DFT results

crystal, case, method, remark, result
bare Al(111) slab, "C atom (in C2H6Si; bonded to 3 H and Si; one of 2 alike) of the adsorbed product of the step SiMe3* → SiMe2* + Me* (earlier: SiMe3(NMe2) dissociates at its bond to NMe2), adsorption density 0.91 nm⁻²", r2SCAN on r2SCAN+rVV10 geometries, the product may have lower forms, "Bader atomic charge q(C) in the electronic ground state -0.70 e; net Bader charge of the core-ionized carbon atom, core-hole charge included -1.38 e; gain in QTAIM electron population of the adsorbate due to the core hole (exaggerates the charge transfer) 0.57"
clean (100) surface of TiN, "C atom (bonded to 3 H and S) of intact adsorbed MeSO3H, adsorption density 0.86 nm⁻²", r2SCAN on r2SCAN+rVV10 geometries, "at best metastable, as a reacted form is lower", "Bader atomic charge q(C) in the electronic ground state -0.10 e; net Bader charge of the core-ionized carbon atom, core-hole charge included -1.23 e; gain in QTAIM electron population of the adsorbate due to the core hole (exaggerates the charge transfer) 0.79"
additional C atom in a-Ru50Ta50, "in one cell, at the most stable site, with nearby atoms Ru 2.11, Ta 2.13, Ru 2.15, Ta 2.15, Ta 2.19, Ta 2.26 Å away", r2SCAN meta-GGA, a learned potential made the glass, C net atomic charge (Bader partitioning) -1.54 e; approximate partial molar volume of carbon (per atom) 3.9 Å^3; maximum host-atom displacement d_max (found for ruthenium) 0.18 Å
bare Si(100) p(2×2) surface with tilted dimers, "C atom (bonded to 2 F, and to 2 Si of the surface) of intact adsorbed CF2, adsorption density 0.85 nm⁻²", r2SCAN on r2SCAN+rVV10 geometries, -, "Bader atomic charge q(C) in the electronic ground state 0.11 e; net Bader charge of the core-ionized carbon atom, core-hole charge included -0.20 e; gain in QTAIM electron population of the adsorbate due to the core hole (exaggerates the charge transfer) 0.61"
bare Ru(0001), "C atom (in C4H10AlO; bonded to 3 H and C; one of 2 alike) of reacted AlMe2(OiPr) (split into C4H10AlO (on Ru) and CH3 (on Ru)), coverage 0.99 per nm²", r2SCAN on r2SCAN+rVV10 geometries, "other products may be lower; a charge-transfer final state, so the main line may lie higher", "net Bader charge of the core-ionized carbon atom, core-hole charge included -1.11 e; gain in QTAIM electron population of the adsorbate due to the core hole (exaggerates the charge transfer) 0.49"
OH-terminated 4H-SiC(0001) (one OH per surface Si atom), "C atom (in C6H18HfN3; bonded to 3 H and N; one of 6 alike) of the adsorbed product of the step O-H* + Hf(NMe2)4 → O-Hf(NMe2)3* + HNMe2, adsorption density 1.02 nm⁻²", r2SCAN on r2SCAN+rVV10 geometries, an idealized termination; the product may have lower forms, "Bader atomic charge q(C) in the electronic ground state 0.36 e; net Bader charge of the core-ionized carbon atom, core-hole charge included -0.78 e; gain in QTAIM electron population of the adsorbate due to the core hole (exaggerates the charge transfer) 0.12; CLS_max − CLS_min for C 1s over like atoms (initial state) 0.42 eV"
fluorinated (-111) surface of monoclinic HfO2 with 18.3 F atoms per nm², "C atom (in CH3Al; bonded to 3 H and Al) of reacted AlMe3 (split into CH3Al (on F) and C2H6 (with no bond to the surface)), adsorption density 0.76 nm⁻²", r2SCAN on r2SCAN+rVV10 geometries, "the surface is metastable, as it has a lower form; other products may be lower", "Bader atomic charge q(C) in the electronic ground state -0.78 e; net Bader charge of the core-ionized carbon atom, core-hole charge included -1.40 e; gain in QTAIM electron population of the adsorbate due to the core hole (exaggerates the charge transfer) 0.11"
bare Mo(110), "C atom (bonded to 3 H and N; one of 9 alike) of intact adsorbed Ta(NMe2)5, coverage 0.89 per nm²", r2SCAN on r2SCAN+rVV10 geometries, "partly dissociated, with a bond stretched by over 18%; at best metastable, as a reacted form is lower", "Bader atomic charge q(C) in the electronic ground state 0.31 e; net Bader charge of the core-ionized carbon atom, core-hole charge included -0.82 e; gain in QTAIM electron population of the adsorbate due to the core hole (exaggerates the charge transfer) 0.63; CLS_max − CLS_min for C 1s over like atoms (initial state) 0.66 eV"
amorphous InGaZnO4 with 6.9 OH groups/nm², "C atom (in C5HF6O2; bonded to 3 F and C; one of 2 alike) of reacted hexafluoroacetylacetone (enol) (split into C5HF6O2 (on Ga) and H (on O)), adsorption density 0.86 nm⁻²", r2SCAN on r2SCAN+rVV10 geometries, "one small patch, and a learned potential made the glass; the surface is metastable, as it has a lower form; other products may be lower; less sure, as electrons probably drifted into a level that the hole pulls down", "net Bader charge of the core-ionized carbon atom, core-hole charge included 0.89 e; gain in QTAIM electron population of the adsorbate due to the core hole (exaggerates the charge transfer) 0.13"
amorphous SiO2 with 4.1 OH per nm², "C atom (in a molecule with no bond to the surface; bonded to 3 H and C; 2.9 Å above the adsorbate-free surface's top heavy atom) of intact adsorbed (3-aminopropyl)triethoxysilane, coverage 0.69 per nm²", r2SCAN on r2SCAN+rVV10 geometries, "one small patch, and a learned potential made the glass; the surface is metastable, as it has a lower form", "Bader atomic charge q(C) in the electronic ground state 0.10 e; net Bader charge of the core-ionized carbon atom, core-hole charge included -1.09 e; gain in QTAIM electron population of the adsorbate due to the core hole (exaggerates the charge transfer) 0.04"
bare Ir(111) slab, "C atom (in C14H17Ru; bonded to H, 2 C and Ru; one of 4 alike) of reacted Ru(EtCp)2 (split into C14H17Ru (on Ir) and H (on Ir)), adsorption density 0.98 nm⁻²", r2SCAN on r2SCAN+rVV10 geometries, "other products may be lower; a charge-transfer final state, so the main line may lie higher", "net Bader charge of the core-ionized carbon atom, core-hole charge included -1.24 e; gain in QTAIM electron population of the adsorbate due to the core hole (exaggerates the charge transfer) 0.86"
"bare CoSi2(111), ending in a Si-Co-Si trilayer", "C atom (in C2H5; bonded to 3 H and C) of reacted ZnEt2 (split into C2H5Zn (on Co and Si) and C2H5 (on Si)), coverage 0.91 per nm²", r2SCAN on r2SCAN+rVV10 geometries, other products may be lower, "Bader atomic charge q(C) in the electronic ground state 0.02 e; net Bader charge of the core-ionized carbon atom, core-hole charge included -1.13 e; gain in QTAIM electron population of the adsorbate due to the core hole (exaggerates the charge transfer) 0.43"